In$_2$Ni$_4$ZrHf (#187)
functional: r2SCAN
colour CIELAB (L*): 72
colour CIELAB (a*): -5
colour CIELAB (b*): -4
colour CIELAB (C*): 6

IrRuCaSi$_2$ (#119)
functional: r2SCAN
colour CIELAB (L*): 75
colour CIELAB (a*): -3
colour CIELAB (b*): 10
colour CIELAB (C*): 11